DFT results

At the LDA level, perovskite SrTiO₃ with 2 Ta substituting for Ti and 1 Sr vacancy per 8 formula units (lowest-energy config. found, stress = 0, SG P2, pseudocubic a ≤ b ≤ c, single domain, 0 K, const. strain) (remark: the same calculation in r2SCAN+rVV10 missed its lab check; the cell is polar, so this may be a frozen ferroelectric's response; omits the quantum motion that keeps real SrTiO3 non-polar) shows a lowest principal static permittivity of 57.8, a middle principal static permittivity of 156 and a highest principal static permittivity of 189. According to r²SCAN+rVV10 with PBEsol's Born charges and ε∞, rutile TiO2 with 1 V for Ti and 1 N for O in 8 formula units (lowest arrangement found, stress-free, space group Cm, the ideal rutile cell's axes a ≤ b, single domain at 0 K and fixed strain) (remark: this method missed its lab check; the cell is polar, so this may be a frozen ferroelectric's response; undoped rutile TiO2 comes out much too soft) has a lowest principal static permittivity of 106, a middle principal static permittivity of 110 and a highest principal static permittivity of 202. According to PBEsol, rutile TiO2 ((101) film at -2% biaxial strain, space group P21/c, the ideal rutile cell's axes, single domain at 0 K and fixed strain) (remark: the same calculation in r2SCAN+rVV10 missed its lab check; functionals disagree over twofold along one direction; undoped rutile TiO2 comes out much too soft) has a lowest principal static permittivity of 190, a middle principal static permittivity of 218 and a highest principal static permittivity of 570. According to r²SCAN+rVV10 with PBEsol's Born charges and ε∞, the perovskite phase of KNbO₃ (stress-free R3m reference state, axes a_pc ≤ b_pc ≤ c_pc, monodomain at 0 K, fixed-strain boundary conditions) (remark: this method missed its lab check; the cell is polar, so this may be a frozen ferroelectric's response; one mode may be slightly unstable) has a lowest principal static permittivity of 28.0, a middle principal static permittivity of 48.9 and a highest principal static permittivity of 49.4. At the PBEsol level, TiO₂ in the rutile structure with Ge occupying 3 of the Ti sites in 8 formula units (one quasi-random cell, stress-free, space group C2/m, the ideal rutile cell's axes a ≤ b, single domain at 0 K and fixed strain) (remark: the same calculation in r2SCAN+rVV10 missed its lab check; undoped rutile TiO2 comes out much too soft) shows a lowest principal static permittivity of 41.8, a middle principal static permittivity of 46.9 and a highest principal static permittivity of 77.2. At the r²SCAN+rVV10 with PBEsol's Born charges and ε∞ level, perovskite CaTiO₃:Sn (1 Sn_Ti per 8 f.u.) (stress-free, space group P1, pseudocubic axes a ≤ b ≤ c, single domain at 0 K and fixed strain) (remark: this method missed its lab check; functionals disagree on how polar it is; the cell is polar, so this may be a frozen ferroelectric's response; r2SCAN+rVV10 overestimates undoped CaTiO3's permittivity) shows a lowest principal static permittivity of 160, a middle principal static permittivity of 197 and a highest principal static permittivity of 227. At the r²SCAN+rVV10 with PBEsol's Born charges and ε∞ level, rutile-type TiO₂ with 1 P on the Ti sublattice and 1 N on the O sublattice per 8-formula-unit cell (configuration: lowest energy found, geometry: stress-free, space group: P1, axes: ideal rutile with a ≤ b, single domain, 0 K, fixed strain) (remark: this method missed its lab check; the cell is polar, so this may be a frozen ferroelectric's response; undoped rutile TiO2 comes out much too soft) shows a lowest principal static permittivity of 50.7, a middle principal static permittivity of 66.4 and a highest principal static permittivity of 86.0. At the PBEsol level, perovskite (CaTiO₃)_8 containing 6 Ca-site La and 6 Ti-site Al (one quasi-random cell, stress-free, space group Amm2, pseudocubic axes a ≤ b ≤ c, single domain at 0 K and fixed strain) (remark: the same calculation in r2SCAN+rVV10 missed its lab check; r2SCAN+rVV10 overestimates undoped CaTiO3's permittivity) shows a lowest principal static permittivity of 25.7, a middle principal static permittivity of 39.1 and a highest principal static permittivity of 41.0. According to r²SCAN+rVV10 with PBEsol's Born charges and ε∞, anatase TiO2 with 2 In for Ti and 2 Ta for Ti in 8 formula units (lowest arrangement found, stress-free, space group P-1, the ideal anatase cell's axes a ≤ b, single domain at 0 K and fixed strain) (remark: this method missed its lab check) has a lowest principal static permittivity of 14.7, a middle principal static permittivity of 40.7 and a highest principal static permittivity of 45.6. According to PBEsol, perovskite CaTiO₃ with 2 Ga substituting for Ti and 1 O vacancy per 8 formula units (most stable configuration found, fully relaxed, Pm symmetry, pseudocubic a ≤ b ≤ c, clamped single-domain values at 0 K) (remark: the same calculation in r2SCAN+rVV10 missed its lab check; functionals disagree over twofold along one direction; the cell is polar, so this may be a frozen ferroelectric's response; r2SCAN+rVV10 overestimates undoped CaTiO3's permittivity) has a lowest principal static permittivity of 82.2, a middle principal static permittivity of 87.7 and a highest principal static permittivity of 309. According to PBEsol, the RP-type layered perovskite Ca₃Ti₂O₇ ((001) film at +2% biaxial strain, space group Cmc21, the ideal Ruddlesden-Popper cell's axes a ≤ b, single domain at 0 K and fixed strain) (remark: the same calculation in r2SCAN+rVV10 missed its lab check; the cell is polar, so this may be a frozen ferroelectric's response) has a lowest principal static permittivity of 23.2, a middle principal static permittivity of 49.9 and a highest principal static permittivity of 63.1. According to LDA, rutile TiO2 with 2 Al for Ti and 1 O vacancy in 16 formula units (one quasi-random cell, stress-free, space group Cm, the ideal rutile cell's axes a ≤ b, single domain at 0 K and fixed strain) (remark: the same calculation in r2SCAN+rVV10 missed its lab check; the cell is polar, so this may be a frozen ferroelectric's response; undoped rutile TiO2 comes out much too soft) has a lowest principal static permittivity of 67.4, a middle principal static permittivity of 152 and a highest principal static permittivity of 160. At the r²SCAN+rVV10 with PBEsol's Born charges and ε∞ level, rutile-type TiO₂ with 1 substitutional Bi on the Ti sublattice and 1 interstitial H per 8-formula-unit cell (configuration: lowest energy found, geometry: stress-free, space group: P1, axes: ideal rutile with a ≤ b, single domain, 0 K, fixed strain) (remark: this method missed its lab check; the cell is polar, so this may be a frozen ferroelectric's response; undoped rutile TiO2 comes out much too soft) shows a lowest principal static permittivity of 28.9, a middle principal static permittivity of 68.3 and a highest principal static permittivity of 81.1. At the r²SCAN+rVV10 with PBEsol's Born charges and ε∞ level, rock-salt MgO with 4 Ba for Mg in 16 formula units (one quasi-random cell, stress-free, space group P1, pseudocubic axes a ≤ b ≤ c, single domain at 0 K and fixed strain) (remark: this method missed its lab check; the rock-salt cell is probably only metastable; the rock-salt cell is partly reconstructed; r2SCAN+rVV10 misses the rise in permittivity seen in real (Be,Mg)O films) shows a lowest principal static permittivity of 12.2, a middle principal static permittivity of 13.3 and a highest principal static permittivity of 18.4. According to r²SCAN+rVV10 with PBEsol's Born charges and ε∞, anatase-type TiO₂ containing 2 oxygen vacancies and 4 Ti-site Ga for every 8 formula units (lowest in energy of the arrangements tried, relaxed to σ_ij = 0, P1 space group, ideal anatase frame with a ≤ b, one domain, fixed-strain response at 0 K) (remark: this method missed its lab check; the anatase cell is probably only metastable; the anatase cell is partly reconstructed) has a lowest principal static permittivity of 13.1, a middle principal static permittivity of 18.7 and a highest principal static permittivity of 23.3. According to r²SCAN+rVV10 with PBEsol's Born charges and ε∞, Sc-doped rutile TiO₂ with 2 Sc replacing Ti and 1 O vacancy per 8 formula units (epitaxial (110) film at -2% biaxial strain, lowest in energy of the configurations tested, Imm2, referred to ideal rutile axes, a ≤ b, mechanically clamped monodomain at 0 K) (remark: this method missed its lab check; for one orientation of the dopants; undoped rutile TiO2 comes out much too soft) has a lowest principal static permittivity of 17.0, a middle principal static permittivity of 31.8 and a highest principal static permittivity of 33.5.